- zinc blende boron nitride, vacancy-carbon pair (v_N–C_B): DFT-HSE06 (remark: C_B–v_N can rearrange into a lower defect; shallow levels aren't counted) highest charge state in which the defect is stable 2 e
- SrMgPdSn2 (P4/nmm), (100) surface, ending in SrMgPdSn2 over SrMgPdSn2: DFT-r2SCAN surface energy σ 0.87 J/m^2